Computed values

Si, Zn–vacancy pair (Zn_Si–Vac_Si), charge -1, spin 1/2, about Cs symmetry, nucleus: Si with 3 Si at 2.36 to 2.40 Å and 1 Zn at 2.72 Å, 4.13 Å from the atom with the most spin, mean of 2 alike | HSE | Voronoi spin population of the atom: 0.045 electrons | net s-electron spin within the atom's projector augmented-wave sphere: 0.006 electrons | net p-electron spin within the atom's projector augmented-wave sphere: 0.015 electrons
4H-SiC, Ti interstitial (Ti_i), 4H polytype, charge +2, spin 1, about C3v symmetry, nucleus: Ti with 6 C at 2.09 to 2.34 Å and 6 Si at 2.22 to 2.53 Å, part of the defect and with the most spin | HSE | Voronoi spin population of the atom: 1.151 electrons | net s-electron spin within the atom's projector augmented-wave sphere: 0.010 electrons | net p-electron spin within the atom's projector augmented-wave sphere: 0.015 electrons | d-orbital spin population in the atom's PAW sphere: 1.144 electrons